Simulation summary

| formula | symmetry | method | remark | result |
|---|---|---|---|---|
| tetragonal CuPt4Ba2Sb3 | P-4m2, tetragonal | DFT-r2SCAN | - | colour CIELAB (L*) 76; colour CIELAB (a*) -5; colour CIELAB (b*) 7; colour CIELAB (C*) 8 |
| orthorhombic InZn5Y2 | Cmcm, orthorhombic | DFT-r2SCAN | - | formation energy -0.43 eV per atom |
| trigonal PuLi2Rb3F9 | P-3m1, trigonal | r2SCAN shifted to the HSE06 gap | - | onset of direct absorption at 1 per μm 5.59 eV; computed onset above band gap 1.59 eV; onset of direct absorption at 10 per μm 7.67 eV; direct absorption at 589 nm 0.00 per μm; efficiency of an ideal solar cell 0.5 μm thick by direct absorption 0.0 % |
| rhombohedral Bi3Ag4GeTe8 | R-3m, rhombohedral | r2SCAN+rVV10 | - | interband ε2 (3 eV) 18; interband ε2 (5 eV) 1.7 |
| NiB2O4 | I-42d | r2SCAN+U | - | computed least direct gap 2.14 eV |
| monoclinic GaZn2Au | P2_1/m, monoclinic | DFT-r2SCAN | - | plasma frequency 7.00 eV; rms Fermi velocity 11.3 ×10⁵ m/s; resistivity times mean free path 12.0 ×10⁻¹⁶ Ω m²; lowest plasma frequency 6.46 eV; highest plasma frequency 7.60 eV; resistivity times mean free path along best axis 10.4 ×10⁻¹⁶ Ω m² |
| rhombohedral PbMg3C4O12 | R32, rhombohedral | r2SCAN with spin–orbit coupling | - | valence spin splitting 0.00 meV; conduction spin splitting 350 meV |
| Ag3NiBr2F6 | C2/m | r2SCAN+U | - | formation energy -1.22 eV per atom |
| Ba3PtSn3 | C2/m | DFT-r2SCAN | - | nearest neighbours (Pt–Sn) 2.71 Å; nearest neighbours (Sn–Sn) 2.99 Å; nearest neighbours (Ba–Sn) 3.51 Å |
| orthorhombic CrW3B4 | Amm2, orthorhombic | DFT-r2SCAN | metallic, and in good metals electrons carry most of the heat | bulk over shear modulus 1.55; longitudinal sound speed 6.67 km/s; transverse sound speed 3.93 km/s; mean sound speed 4.35 km/s; Debye temperature 602 K; minimum lattice thermal conductivity 1.7 W/(m K) |
| monoclinic ScAcCs2Te4 | P2/m, monoclinic | r2SCAN+rVV10 | - | band centre from the valence band top (filled shells, Ac 5f) -2.34 eV; electrons per atom (filled shells, Te 5s) 1.7; band centre from the valence band top (filled shells, Te 5s) -10.00 eV; electrons per atom (filled shells, Te 5p) 4.8; band centre from the valence band top (filled shells, Te 5p) -1.49 eV |
| monoclinic S5I2O18 | C2/c, monoclinic | r2SCAN+rVV10 | - | formation energy -1.04 eV per atom |